First-principles data

S at the Σ19 (116)[1-10] STGB in bcc Mo, energetically preferred interstitial position, 0.61 nm² of boundary area per solute atom by DFT (r2SCAN) (remark: this method missed its lab check) -> segregation energy from a substitutional site in bulk Mo (negative if bound) -3.31 eV
Ti at the coincidence interface of Mo(110) with Ru(0001), one solute atom per 1.05 nm², matched at 15:16 surface cells, rotated by 24.7°, Ru strained by 3% and 0.9% by DFT (r2SCAN) (remark: not checked against measurements; an idealized interface, with no sites tried inside the Ru) -> segregation energy from a substitutional site in bulk Mo (negative if bound) (most stable site) -0.11 eV
tungsten at the coincidence-lattice interface between Mo(110) and bcc Ta(110), substituting on the most compressed Mo site, one solute atom per 0.63 nm², matched at 9:8 surface cells, rotated by 19.5°, Ta strained by 1.1% and 1.1% by DFT (r2SCAN) (remark: not checked against measurements; an idealized interface, with no sites tried inside the Ta; an atom of the conductor has entered the other material) -> segregation energy from a substitutional site in bulk Mo (negative if bound) 0.00 eV
Ru-segregated Mo(110)/TiN(001) coincidence interface, 1 solute per 0.84 nm², 12:10 surface unit cell match, twist angle 26.2°, TiN strain -1.9% and -4.1% by RPBE (remark: not checked against measurements; an idealized interface, with no sites tried inside the TiN) -> segregation energy from a substitutional site in bulk Mo (negative if bound) (most stable site) -0.80 eV
Ti at the coincidence interface of Mo(110) with Si-terminated 3C-SiC(111), one solute atom per 0.84 nm², matched at 6:5 surface cells, rotated by 19.5°, SiC strained by 2.3% and 0.2% by RPBE (remark: not checked against measurements; an idealized interface, with no sites tried inside the SiC) -> segregation energy from a substitutional site in bulk Mo (negative if bound) (most stable site) -0.15 eV
Nb at the Mo/SiO₂ coincidence phase boundary, (110) plane of Mo against the O-terminated (0001) plane of α-quartz SiO₂, solute replacing the most open Mo atom, one per 1.19 nm², 17:6 surface-cell coincidence, 4.7° rotation, strain on SiO₂ -0.9% and -4.3% by DFT (r2SCAN) (remark: not checked against measurements; an idealized interface, with no sites tried inside the SiO2; the partner has distorted) -> segregation energy from a substitutional site in bulk Mo (negative if bound) -0.06 eV
Mg at the Mo(110)/β-Si₃N₄(0001) coincidence interface, 1 solute per 1.05 nm², 15:2 surface unit cell match, twist angle 19.5°, Si₃N₄ strain 3.6% and 1.5% by DFT-PBEsol (remark: not checked against measurements; an idealized interface, with no sites tried inside the Si3N4) -> segregation energy from a substitutional site in bulk Mo (negative if bound) (most stable site) -1.31 eV
interfacial Al in the Mo(110)/Ta-TaN(0001) coincidence interface (Ta-terminated TaN, WC structure type), substituting for Mo 3.5 Å from the interface plane, one solute atom per 1.05 nm², matched at 15:14 surface cells, rotated by 0.4°, TaN strained by 1.4% and -0.7% by DFT (r2SCAN) (remark: not checked against measurements; an idealized interface, with no sites tried inside the TaN) -> segregation energy from a substitutional site in bulk Mo (negative if bound) 0.02 eV